r²SCAN+rVV10 gives Na$_{3}$Ag$_{3}$W$_{2}$O$_{6}$F$_{6}$ (R-3, no. 148) a volumetric mass density of 6.11 g/cc, an energy relative to competing phases of -21 meV atom⁻¹ and a crystal binding energy relative to isolated atoms of 4.83 eV/atom.
r²SCAN+rVV10 predicts that KNaSe (P6$_{3}$/mmc, no. 194) has a volumetric mass density of 2.86 g/cc, an energy relative to competing phases of 51 meV atom⁻¹ and a crystal binding energy relative to isolated atoms of 2.85 eV/atom.
a test of r²SCAN+U's magnetic order (no splitting calculated) gives Sr2MnMoO6 (P21/c) a HSE06-calculated average altermagnetic (AM) splitting of opposite-spin bands of 0.000 eV.
r²SCAN+U predicts that MgMn2O4 (I41/amd) has a largest atomic magnetic moment of 3.33 μ_B, a μ_0M_s of 0.00 T and a lowest energy among non-FM spin configurations, referenced to FM of -46 meV per magnetic atom. When MgMn2O4 (phase not stated) is measured, the saturation moment per atom is 0.029 μB (4.2 K, approximate).
r²SCAN predicts that BeCrO4 (I-4) has a mean atomic volume of 14.8 Å³ per atom.
HSE predicts that double perovskite Ca2MnWO6 has a theoretical minimum direct energy gap of 3.15 eV, a volumetric mass density of 5.73 g/cc and an energy relative to competing phases of 2 meV atom⁻¹.
r²SCAN predicts that URhPdGaGe (P4/nmm, no. 129) has a volumetric mass density of 10.78 g/cc, an energy relative to competing phases of 65 meV atom⁻¹, a crystal binding energy relative to isolated atoms of 4.98 eV/atom and a total DOS at the Fermi energy of 0.88 per eV per atom.
r²SCAN predicts that LiZrIrSn (F-43m) (temperature: 300, doping: 20) has a conductivity effective mass at an electron concentration of 10²⁰ cm⁻³ and 300 K of 2.05 m_e, a complexity factor (n-type, 10²⁰ carriers/cm³, 300 K) of 5.3, a peak thermoelectric power factor (PF) for electrons along the most favorable axis at room temperature with a constant relaxation time of 10 fs of 41.8 μW/(cm K²), a transport effective mass of holes for p = 10²⁰ cm⁻³ at room temperature of 0.76 m_e, a N$_{v}$*K* for holes (p = 10²⁰ cm⁻³, T = 300 K) of 8.9 and a doping-optimized p-type power factor along the most favorable axis at room temperature for a 10 fs scattering time of 34.5 μW/(cm K²).
a learned potential, harmonic, on a structure that the potential relaxed and DFT didn't predicts that RbAuF$_{4}$ (C2/m, no. 12) has a minimum optical mode frequency at Γ from a machine-learning force field (MLFF, imaginary modes negative) of 91 cm-1, a highest Γ-point phonon frequency without LO-TO splitting (machine-learning potential) of 606 cm-1, a lowest cell-doubling zone-boundary phonon frequency (MLIP, imaginary modes shown as negative) of 19 cm-1, a MLIP minimum phonon frequency ω$_{min}$ (negative if imaginary, otherwise 0) of 0 cm-1, a maximum phonon frequency (machine-learning potential) of 649 cm-1 and a ⟨ω$_{ph}$⟩ (ML potential) of 244 cm-1.
r²SCAN+rVV10 gives AgHgSI (Pmma, no. 51) a magnetic moment per atom of 0.00 μB per atom.
r²SCANh gives Ba$_{3}$V$_{4}$O$_{12}$ (Cmm2, no. 35) a theoretical bandgap of 1.55 eV.
r²SCAN+U predicts that CrVO$_{5}$ (P4/n, no. 85) has a mean atomic volume of 12.2 Å³ per atom.